First-principles data

KNaCu6S4 (C2/m)
functional: DD-r²SCANH with spin-orbit coupling
theoretical energy gap: 1.57 eV

Nb8 O7 W6 (P4/mmm)
functional: HSE06
theoretical energy gap: 0.00 eV

InAsTe (Pnma)
functional: HSE06
theoretical energy gap: 0.72 eV

Mn1 O24 Pb8 Ti7 (P4mm)
functional: HSE06
theoretical energy gap: 2.23 eV

Hg1 Zn2 Zr2 (P4/mbm)
functional: r2SCAN
theoretical energy gap: 0.00 eV

Al1 As4 Cu1 Ge2 (I-4)
functional: HSE06
theoretical energy gap: 0.93 eV

Cu1 K1 O2 (Pmmm)
functional: HSE06
theoretical energy gap: 2.59 eV

Al1 S3 Si1 (C2/m)
functional: r2SCAN
theoretical energy gap: 2.88 eV

Lu2 O2 Pt1 (P-3m1)
functional: HSE06
theoretical energy gap: 0.51 eV

Bi2 Cs1 Li3 Mg3 Se2 (I-4m2)
functional: HSE06
theoretical energy gap: 1.52 eV

MgZn3Si3As6Se (R3)
functional: r²SCANh
theoretical energy gap: 2.25 eV

La2ZnSnO6 (P21/c)
functional: r2SCAN
theoretical energy gap: 3.67 eV

Li2Zn2InGaP4 (P-4m2)
functional: HSE06
theoretical energy gap: 1.68 eV

Be5CO5 (Imm2)
functional: DD-r²SCANH
theoretical energy gap: 5.09 eV

Cd1 Pd2 (R-3m)
functional: rev-vdW-DF2
theoretical energy gap: 0.00 eV

O6 Se2 Zr1 (P2$_{1}$/c)
functional: HSE06
theoretical energy gap: 5.22 eV